| formula | space group | functional | result |
|---|---|---|---|
| TaTiAlO6 | #102 | r²SCAN | volumetric mass density 6.30 g/cm³; formation energy with respect to competing phases 25 meV per atom; atomisation energy per atom 6.90 eV per atom |
| In2SnTe3 | P-3m1 | r2SCAN+rVV10 | volumetric mass density 6.63 g/cm³; formation energy with respect to competing phases 47 meV per atom; atomisation energy per atom 3.03 eV per atom; DOS at the Fermi level 0.46 per eV per atom |